Computed values

adsorbate-free Co(0001), C atom (bonded to H, 2 C and Ru; C-C 1.42 Å, C-Ru 2.20 Å; one of 6 alike) of intact adsorbed (benzene)(1,3-cyclohexadiene)ruthenium, surface coverage 1.19 nm⁻²
functional: r2SCAN ΔSCF on r2SCAN+rVV10 geometries
remark: its lab check passed, but had no case like this; partly dissociated, with a bond stretched by over 18%; a charge-transfer final state, so the main line may lie higher
core-level C 1s binding energy (from the Fermi level, calibrated to one measured line): 285.01 eV

adsorbate-free Pt(111), C atom (in C2H4; bonded to 2 H and C, and to Pt of the surface; one of 2 alike) of the adsorbed product of the step Et* → CH2=CH2* + H* (earlier: Et is adsorbed alone), surface coverage 0.94 nm⁻²
functional: RPBE ΔSCF on r2SCAN+rVV10 geometries
remark: the program warned about the relaxation's electronic state; the product may have lower forms
core-level C 1s binding energy (from the Fermi level, calibrated to one measured line): 283.37 eV

β-Si3N4(0001) (6.0 NH2/nm², 6.0 NH/nm²), C atom (in C4H12N2Si; bonded to 2 H and N) of the adsorbed product of the step N-SiH(NMe2)2* + H → N-SiH(NMe2)(NMeCH2)* + H2 (earlier: SiH(NMe2)3 binds at N-H and loses NMe2 as HNMe2), surface coverage 0.67 nm⁻²
functional: PBEsol ΔSCF on r2SCAN+rVV10 geometries
remark: its lab check passed, but had no case like this; the product may have lower forms; less sure, as electrons probably drifted into a level that the hole pulls down; about the mean of a spin-split line
core-level C 1s binding energy (from the vacuum level of the adsorbate-free surface, calibrated to one measured line): 288.67 eV

unterminated 4H-SiC(11-20) surface, surface C atom (bonded to 3 Si, and to B of the adsorbate; 0.1 Å above the adsorbate-free surface's top heavy atom) beside reacted BCl3 (split into BCl2 (on C and Si) and Cl (on Si)), surface coverage 0.93 nm⁻²
functional: HSE06 ΔSCF on r2SCAN+rVV10 geometries
remark: its lab check passed, but had no case like this; other products may be lower
core-level C 1s binding energy (from the vacuum level of the adsorbate-free surface, calibrated to one measured line): 288.95 eV
core-level C 1s binding-energy shift (relative to the substrate's own line): 1.06 eV

θ-TaN(0001), with a full layer of NH in the places of the next N, C atom (in C6H18HfN3; bonded to 3 H and N; one of 6 alike) of the adsorbed product of the step N-H* + Hf(NMe2)4 → N-Hf(NMe2)3* + HNMe2, surface coverage 1.12 nm⁻²
functional: PBEsol ΔSCF on r2SCAN+rVV10 geometries
remark: its lab check passed, but had no case like this; an idealized termination; the program warned about the relaxation's electronic state; the slab is probably too thin, so it may be 0.4 eV off; the product may have lower forms; the hole is probably overscreened in this small cell
core-level C 1s binding energy (from the Fermi level, calibrated to one measured line): 285.62 eV

clean NiSi(010) (Pnma setting, b the shortest axis), C atom (bonded to N and 3 C) of intact adsorbed tBuNH2, surface coverage 0.89 nm⁻²
functional: PBEsol ΔSCF on r2SCAN+rVV10 geometries
remark: its lab check passed, but had no case like this; the thin slab distorts; the surface is metastable, as it has a lower form; the hole is probably overscreened in this small cell
core-level C 1s binding energy (from the Fermi level, calibrated to one measured line): 287.03 eV

amorphous Al2O3 surface with F at an areal density of 7.2 atoms/nm², C atom (bonded to 2 H, C and Ga, and to Al of the surface) of intact adsorbed GaEt3, surface coverage 0.90 nm⁻²
functional: HSE06 ΔSCF on r2SCAN+rVV10 geometries
remark: its lab check passed, but had no case like this; one small patch, and a learned potential made the glass; the surface is metastable, as it has a lower form; a bond of the surface opens
core-level C 1s binding energy (from the vacuum level of the adsorbate-free surface, calibrated to one measured line): 290.71 eV

amorphous SiO2 surface with F at an areal density of 4.1 atoms/nm², C atom (bonded to 3 H and C) of intact adsorbed BuPO3H2, surface coverage 0.69 nm⁻²
functional: HSE06 ΔSCF on r2SCAN+rVV10 geometries
remark: its lab check passed, but had no case like this; one small patch, and a learned potential made the glass; the surface is metastable, as it has a lower form
core-level C 1s binding energy (from the vacuum level of the adsorbate-free surface, calibrated to one measured line): 290.64 eV